crystal; space group; case; theory; result
Ti2ZnAl3; Cmmm; (100) surface, 5.8 Å film; DFT-PBEsol; mean density of states in a window of roughly ±0.2 eV centred on E_F 0.809 states/eV per atom
TiNiCu2; -; (001) film, about 10 Å thick ({001} on the underlying tetragonal axes), with Ag for the outermost Cu; optB86b-vdW; mean density of states in a window of roughly ±0.2 eV centred on E_F 0.632 states/eV per atom
Mg5Y; -; (101) film, about 13 Å thick ({301} on the underlying tetragonal axes), with Cd for the outermost Mg; DFT (LDA); mean density of states in a window of roughly ±0.2 eV centred on E_F 0.728 states/eV per atom
cubic IrRhZnAl; F-43m; (110) surface, 4.2-Å-thick slab; DFT-r2SCAN; mean density of states in a window of roughly ±0.2 eV centred on E_F 0.741 states/eV per atom
NbV6Mo2; C2/m; (001) surface, 8.7 Å film; DFT-HSE06; mean density of states in a window of roughly ±0.2 eV centred on E_F 0.943 states/eV per atom
orthorhombic PdIn2; Fddd; (010) surface, 4.9-Å-thick slab; r2SCAN+SOC; mean density of states in a window of roughly ±0.2 eV centred on E_F 0.545 states/eV per atom
orthorhombic LaAuZn2Si; Imm2; -; r2SCAN+SOC; mean density of states in a window of roughly ±0.2 eV centred on E_F 0.340 states/eV per atom
MgMnRhPt; -; (110) surface slab, approximately 9 Å thick, with Zn on the outermost Mg sites; HISS; "mean density of states in a window of roughly ±0.2 eV centred on E_F 0.213 states/eV per atom; near-E_F spin polarization -36.91 %; max. atomic spin moment m_s 4.482 μ_B"
trigonal Zr2N; P-3m1; (10-10) surface, 8.5-Å-thick slab; DFT (LDA); mean density of states in a window of roughly ±0.2 eV centred on E_F 1.220 states/eV per atom
tetragonal CoCu2Al2; I4mm; (110) surface, 4.2-Å-thick slab; DFT-HSE06; "mean density of states in a window of roughly ±0.2 eV centred on E_F 0.264 states/eV per atom; near-E_F spin polarization 2.10 %; max. atomic spin moment m_s 1.889 μ_B"
Au8Ag3; -; (100) surface slab, slab thickness ca. 13 Å, Miller indices {510} in the underlying cubic lattice, Cu substitution at the outermost Au positions; DFT-HSE06; mean density of states in a window of roughly ±0.2 eV centred on E_F 0.205 states/eV per atom
cubic FeCoAl2; Fm-3m; (110) surface, 8.0-Å-thick slab; DFT-PBEsol; "mean density of states in a window of roughly ±0.2 eV centred on E_F 1.060 states/eV per atom; near-E_F spin polarization -47.21 %; max. atomic spin moment m_s 2.068 μ_B"